triclinic In₆Te₃SeS₂ [P1] | PBEsol+D3 | directionally averaged hole effective mass (harmonic mean) 0.241 m₀